Compound, System, Functional, Remark, Result
"slab model of the tetragonal ZrO2 (001) surface (P42/nmc, free-standing, 6 cation layers)", "indexed on a 3.6 × 3.6 × 5.2 Å cell, with 2 H2O taken up on each face per 26 Å² cell", LDA on r2SCAN+rVV10 geometries, "the same calculation in r2SCAN+rVV10 missed its lab check; the film left that phase as it relaxed, and what it became depends on the search", "energy of adsorption on the initially bare film, per H2O (negative when energetically favoured) -1.854 eV"
a free-standing (100) film of 8 cation layers cut from tetragonal (P42/nmc) HfO2, "indexed on a 3.6 × 3.6 × 5.2 Å cell, with 3 × (O replaced by 2 F) on each face per 37 Å² cell", PBEsol on r2SCAN+rVV10 geometries, "not checked against measurements; it may have no barrier to the lower form; rough, as the bare film leaves this phase; only metastable", "formation energy of the F-substituted slab from the clean slab and HF with loss of H2O, per O replaced by 2 F (negative if favourable) -1.500 eV"